DFT results

TiO2, (001) film, about 14 Å thick, with S for the outermost O | SCAN | CBM depth below vacuum 5.18 eV
tetragonal ordered In0.5Al0.5N (I-42d), (110) surface plane, 9.9 Å film | HSE06 | CBM depth below vacuum 3.78 eV
orthorhombic ordered Ge0.5Si0.5O2 (C2221), (110) surface plane, 5.1 Å film | HSE06@PBE | CBM depth below vacuum 3.86 eV
Ti4N4Cl3Br (Fmm2), sheet, 2 layers | vdW-DF2 (remark: doubtful) | CBM depth below vacuum 6.39 eV
rhombohedral PbSnS2 (R-3m), (10-10) surface plane, 4.8 Å film | LDA | CBM depth below vacuum 4.30 eV
rhombohedral ScInO3 (R-3), (0001) surface plane, 4.8 Å film | LDA | CBM depth below vacuum 3.78 eV
antifluorite disodium sulfide (Fm-3m), (110) surface plane, 9.3 Å film | revPBE+D3 | CBM depth below vacuum 2.05 eV
orthorhombic Ag2O3 (disilver trioxide) (Fdd2), (010) surface plane, 6.5 Å film | r2SCAN | CBM depth below vacuum 6.55 eV
rhombohedral GaTe (gallium(II) telluride) (R3m), free-standing 2D crystal, 2 layers | r2SCAN+D3(BJ) (remark: doubtful) | CBM depth below vacuum 3.95 eV
Na4ZrCO6 (C2), (100) surface, 4.7 Å film | PBE | CBM depth below vacuum 1.71 eV
ordered Al0.75Ga0.25Te0.5Se0.25S0.25, free-standing 2D crystal | PBE (remark: doubtful) | CBM depth below vacuum 3.98 eV
zinc-blende GaSb (F-43m), (110) surface, 6.6 Å film | PW91 | CBM depth below vacuum 4.35 eV [experiment: electron affinity = 4.06 eV (single crystal, (110) face, photoelectric threshold minus gap)]